DFT-r2SCAN run on BiGa2O2(AsO4) in C2/c (remark: has imaginary modes; without LO-TO splitting) finished: highest-frequency Γ mode without LO–TO splitting = 828 1/cm
DFT-r2SCAN run on AlCr3VS8 in R3m (remark: without LO-TO splitting) finished: highest-frequency Γ mode without LO–TO splitting = 438 1/cm
DFT-r2SCAN run on CCl2O3Pb2 in P4/mbm, tetragonal (remark: without LO-TO splitting) finished: highest-frequency Γ mode without LO–TO splitting = 1507 1/cm
r2SCAN+rVV10 run on orthorhombic Br5PbTl3 (remark: without LO-TO splitting) finished: highest-frequency Γ mode without LO–TO splitting = 136 1/cm